First-principles data

## Sc5Ge4 in Pnma, (010) surface
r2SCAN results
WF: 4.88 eV

## BeThN2 in Pna2_1, #33
r2SCANh results
calculated direct gap Eg^dir: 3.32 eV
calculated Eg^SOC: 2.70 eV
volumetric mass density: 8.59 g/cm3
formation energy with respect to competing phases: -10 meV per atom
experiment: BeThN2 (hexagonal): density = 9.464 g/cm³ (X-ray density)

## AlCrS3 in P3m1, #156
r2SCAN+rVV10 results
volumetric mass density: 3.02 g/cm3
crystal binding energy relative to isolated atoms: 4.47 eV/atom

## CsPt3Ga4 in P4/mmm, #123
r2SCAN+rVV10 results
volumetric mass density: 9.33 g/cm3
crystal binding energy relative to isolated atoms: 4.37 eV/atom
density of states at the Fermi energy: 0.362 per eV per atom

## Bi3CuW3TeO16 in P1, #1
HSE06 results
calculated direct gap Eg^dir: 1.31 eV

## UReB4 in Pbam, #55
r2SCAN results
volumetric mass density: 12.54 g/cm3
formation energy with respect to competing phases: -10 meV per atom
density of states at the Fermi energy: 0.37 per eV per atom

## Ti3TaC4 in C2/m, #12
r2SCAN results
magnetization M: 0.00 Bohr magnetons per atom

## Sr2MgHgP2F2 in P-4m2, #115
HSE06 results
calculated energy band gap: 1.85 eV

## V4N5 in I4/m, #87
r2SCAN results
calculated energy band gap: 0.00 eV

## WO3 in R3c
r2SCAN+U results
rigidity modulus: 31 GPa
elastic modulus: 75 GPa

## Cs2Li4O3 in I4/mmm
optB86b-vdW results
ΔEf: -1.67 eV/atom

## Cu5O5N in P-1, #2
r2SCAN+U+rVV10 results
ΔEf: -0.64 eV/atom

## (110)-oriented magnesium aluminum oxide surface in P4_122, #91
r2SCAN results
VBM depth below vacuum: 6.43 eV

## La47NbAl16 in I4/mmm, #139
PBEsol results
magnetization M: 0.00 Bohr magnetons per atom

## Mg3Co2F12 in P-42_1m, #113
HSE06 results
calculated direct gap Eg^dir: 4.33 eV

## Zn4Ti3Ge3O16 in P-1, #2
r2SCAN results
volumetric mass density: 5.15 g/cm3
formation energy with respect to competing phases: 62 meV per atom
crystal binding energy relative to isolated atoms: 5.21 eV/atom

## yttrium tungstate in C2/c, #15
HSE06 results
calculated energy band gap: 5.29 eV

## Bi(SO3)F in P2_1/m, #11
r2SCAN+rVV10 results
me*: 0.84 m0

## Be4ON2 in Fd-3m, #227
HSE06 results
calculated direct gap Eg^dir: 3.35 eV

## Na7EuBe8SiO4(AsO4)7 in I-4, #82
r2SCAN results
ΔEf: -2.20 eV/atom

## GeS2 in I-42d
r2SCAN results
ΔEf: -0.40 eV/atom
experiment: GeS2 (phase not stated): formation enthalpy = -125.4 kJ/mol, or -0.4332 eV/atom (298 K)

## MgSc3Rh4Te4 in P-43m
r2SCAN+rVV10 results
average volume per atom: 20.3 Å³/atom

## WTe3O12 in P2_1, #4, spin-unpolarized
r2SCAN+rVV10 results
ΔEf: -1.31 eV/atom

## CdCoS2 in R-3m, #166
r2SCAN+rVV10 results
rigidity modulus: 44 GPa
elastic modulus: 115 GPa